DFT results

1. YAu4Hg2 (space group I4/mmm): r2SCAN (remark: doubtful: two programs disagree under PBEsol) n at 193 nm 1.107
2. V-Fe-Ni compound V2FeNi3 (space group P4/mmm, no. 123): LDA+SOC density of states within about 0.2 eV of the Fermi energy 0.904 states/eV per atom, largest local spin magnetic moment μ_spin 2.264 μ_B, maximum absolute site-resolved orbital moment m_orb 0.052 μ_B
3. K3AsS4 (space group I-43m): r2SCAN+D3(BJ)-ATM hole eff. mass (directional harmonic avg.) 1.472 m₀
4. CaBiSe2Br (space group C2/m, no. 12), -0.75% biaxial strain in the (001) plane: r2SCAN longest Se bond length in the first coordination shell 3.157 Å, (001) out-of-plane strain 0.438 %
5. scandium nickel selenide Sc2Ni2Se7 (space group Fd-3m, no. 227): r2SCAN volumetric mass density 5.592 g/cm³, nearest-neighbor distance averaged over all atoms 2.465 Å, lattice parameter a 12.18 Å, average Se-site bond length (first coordination sphere) 2.459 Å
6. Nb-Cu-Al compound Nb2Cu3Al (space group P6_3/mmc, no. 194): MACE-MPA-0 (machine-learned potential) polycrystalline shear modulus in the Voigt-Reuss-Hill approximation 63.15 GPa, E_VRH 166.5 GPa, elastic modulus C11 235.3 GPa, elastic modulus C12 99.89 GPa, elastic modulus C13 116.8 GPa, elastic modulus C33 240.0 GPa
7. W-Mo-Pt compound WMo2Pt (space group Amm2, no. 38): PET-MAD-S 1.6 (machine-learned potential) lowest ω_opt(Γ) (< 0 if imaginary) 77.36 cm-1
8. calcium lutetium silver telluride Ca2LuAgTe4 (space group P2/m, no. 10): PBEsol bulk elastic modulus 49 GPa
9. La2STeH2 (space group P-3m1, no. 164), +1% uniaxial strain along [1-100]: GW (G0W0@r2SCAN) calculated lowest direct bandgap 3.027 eV
10. ordered Mg0.5Zn0.5Se (space group P-6m2, no. 187): PBEsol lowest ω_opt(Γ) (< 0 if imaginary) -101.7 cm-1
11. rubidium silver gold selenide RbAg2AuSe2 (space group C2/m, no. 12): HISS+SOC calculated lowest direct bandgap 2.897 eV, hole eff. mass (directional harmonic avg.) 0.551 m₀
12. Fe-Ru-Sn compound FeRu5Sn6 (space group C2/m, no. 12): r2SCAN+rVV10 net magnetic moment μ 0.48 μ_B/atom